Task: estimate the DFT (r2SCAN) result for PbSi7C8 in P3m1.
Answer: average volume per atom 11.2 Å³/atom

Task: estimate the MACE-MPA-0 (machine-learned potential) result for In2Ga2P3Sb in Amm2 ((010) biaxial strain, ε = +1%).
Answer: average volume per atom 26.1 Å³/atom

Q: What does DFT (PBEsol) give for TiTaVN3 in Imm2?
A: The average volume per atom is 9.5 Å³/atom.

Q: What does DFT-LDA give for ordered Hf0.5Zr0.5S2 in P-3m1 ((0001) biaxial strain, ε = +0.8%)?
A: The average volume per atom is 21.2 Å³/atom.